Simulation summary

At the r2SCAN level, Bi₃SnAl₂K (space group R3m) shows a formation energy from the elements of -0.1 eV per atom.
At the HSE06 level, Ta₂HfTeO₁₀ (space group I-4m2) shows a magnetic moment per atom of 0.0 μB per atom.